compound	space group	theory	modulus of rigidity (Hill average) [GPa]	Hill Young's modulus E_H [GPa]	elastic stiffness constant C11 [GPa]	elastic stiffness constant C12 [GPa]	elastic stiffness constant C13 [GPa]	elastic stiffness constant C33 [GPa]
Hf4Fe3Ir	P4/mmm	PBEsol	62.73	169.7	260.6	154.5	156.5	269.5